{"compound": "aqueous [Ti(SO4)(H2O)5]⁺", "system": "octahedral, doublet, ligand bound by 1 sulfuryl O; ligand, in any protonation state: sulfate", "method": "B3LYP-D4/C-PCM with no outer waters", "bond length from Ti to the ligand's sulfuryl O [Å]": 1.899, "shortest bond length from Ti to water [Å]": 2.068, "longest bond length from Ti to water [Å]": 2.139}